Computed values

| Compound | Space group | Case | Functional | Result |
|---|---|---|---|---|
| La5GeSe4 | I4/m, #87 | neutral vacancy on the La sublattice (next to 1 Ge and 5 Se), 30-site supercell, all Δμ = 0 relative to the elemental phases | SevenNet-l3i5 (machine-learned potential) | energy of formation 2.53 eV |
| Ba2Au | I4/mcm, #140 | - | PET-MAD-S 1.6 (machine-learned potential) | C44 8.90 GPa; ν (Hill average) 0.295; longitudinal sound velocity v_l (polycrystalline) 2.499 km/s; polycrystalline transverse sound velocity 1.348 km/s; Debye temperature derived from elastic moduli 130.2 K |